| Compound | Space group | Method | Result |
|---|---|---|---|
| UTlCl6 | C2/m | r²SCAN+U | m*_DOS (electrons) 14 m0; effective conduction band density of states (300 K) 1.3e+21 per cm³; energy separation to the next conduction band of the same spin 0.00 eV; valence-band density-of-states effective mass 27 m0; valence-band effective DOS at 300 K 3.5e+21 per cm³; energy offset ΔE to the next same-spin valence band 0.10 eV |
| KBa2Al2F11 | I4/mmm | DFT-r2SCAN | m*_DOS (electrons) 0.60 m0; effective conduction band density of states (300 K) 1.2e+19 per cm³; energy separation to the next conduction band 0.62 eV; effective hole mass 13 m0; valence-band density-of-states effective mass 14 m0; valence-band effective DOS at 300 K 1.3e+21 per cm³ |